compound & case & theory & minimum Cu-W distance [Å] & Bader-analysis charge state of the copper solute (negative = electrons gained) [e] & GB expansion along the plane normal, referenced to the clean GB [Å] \\
\hline
Cu at the [1$\bar{1}$0]-tilt Σ3 (111) symmetric grain boundary in bcc W & interstitially segregated, 1.44 solute atoms per square nanometre & DFT-r2SCAN & 2.31 & -0.58 & 0.17 \\